{"compound": "HfGeO4", "space_group": "Cmmm", "method": "HSE", "energy at which optical absorption first reaches 10 per micrometre [eV]": 6.742, "R(589 nm) [%]": 10.47, "index of refraction n for 589 nm light": 1.957, "extinction coefficient at 589 nm": 0.000, "extinction coefficient at 193 nm": 0.098}
{"compound": "YZrSbO6", "space_group": "P-31c", "method": "GGA-PBEsol", "volume per atom [Å3/atom]": 13.2}
{"compound": "C12H12Cl4AuN2", "space_group": "P-1", "system": "0.5 GPa", "method": "HSE06+D3(BJ)", "average DOS within approximately ±0.4 eV of the Fermi level [states/eV per atom]": 0.085}
{"compound": "Ca2MnO4 (dicalcium manganate)", "space_group": "I4/mmm", "system": "constrained to the Ca2TaO4 lattice", "method": "r²SCAN", "mean nearest-neighbor separation [Å]": 2.061, "⟨d⟩ from the Mn site to its 6 NNs [Å]": 1.961}
{"compound": "PbZn2SeTe2", "space_group": "P3m1", "system": "2 GPa", "method": "vdW-DF3-opt2", "volume per atom [Å3/atom]": 29.8}
{"compound": "LaCoAl6", "space_group": "P4/mmm", "method": "r2SCAN+SOC", "average DOS within approximately ±0.2 eV of the Fermi level [states/eV per atom]": 0.392}
{"compound": "CuO", "space_group": "R3m", "method": "GGA-PBEsol", "average DOS within approximately ±0.2 eV of the Fermi level [states/eV per atom]": 1.166}
{"compound": "SnGe3C6", "space_group": "I-4m2", "method": "r²SCAN", "heat of formation [eV per atom]": 0.86}
{"compound": "Ba2Lu2O5", "space_group": "P4/mmm", "system": "20 GPa", "method": "PET-MAD-S 1.6 (machine-learned potential)", "Voigt–Reuss–Hill shear modulus [GPa]": 60.70, "VRH Young's modulus [GPa]": 163.4, "elastic tensor component C11 [GPa]": 316.7, "elastic tensor component C12 [GPa]": 186.2, "elastic tensor component C13 [GPa]": 117.2, "elastic tensor component C33 [GPa]": 199.1}
{"compound": "La2Rh", "space_group": "R-3m", "method": "DFT-LDA", "remark": "doubtful: it includes the strain energy of another functional's geometry", "heat of formation [eV per atom]": -0.48}
{"compound": "MnGe4S5", "space_group": "I4", "system": "no spin", "method": "r²SCAN", "remark": "doubtful: it includes the strain energy of another functional's geometry", "energy relative to the FM-initialized state [meV per Mn atom]": 2747}
{"compound": "carbon dioxide phase III", "method": "GW (G0W0@r2SCAN)", "calculated Eg^dir [eV]": 11.26}
{"compound": "Ba2GaNbO6", "space_group": "P4/mmm", "method": "HSE", "a-axis lattice constant [Å]": 4.015, "lattice parameter c [Å]": 8.174, "mass density [g/cc]": 6.722, "mean nearest-neighbor separation [Å]": 2.134, "shortest Ba–X distance (X in the first shell) [Å]": 2.734, "maximum first-shell bond length around barium [Å]": 3.001}
{"compound": "H4SnNBr3", "space_group": "R3", "method": "PBEsol+D3(BJ)", "remark": "doubtful: it relaxed to a cell whose proportions differ from the given one's by over 8%", "mh* (harmonic average over directions) [m_e]": 0.196}
{"compound": "Al4AsSb3", "space_group": "Pmm2", "method": "r²SCAN", "energy relative to the ordered I-42m structure [meV/atom]": 4.076}
{"compound": "SbSeBr (antimony selenide bromide)", "space_group": "P63mc", "method": "r2SCAN+D3(BJ)", "volume per atom [Å3/atom]": 29.9}